DFT results

[PET-MAD-S 1.6 (machine-learned potential)] ZrV5Ir2 (P-4m2): bulk modulus = 189 GPa
[GGA-PBEsol] nickel titanium oxide NiTi2O5 (Cmcm): bulk modulus = 184 GPa
[PET-OMat-S (machine-learned potential)] ScSbSe (P4/nmm): bulk modulus = 53 GPa
[GGA-PBEsol] Sr3AsBi (Pmmn): bulk modulus = 34 GPa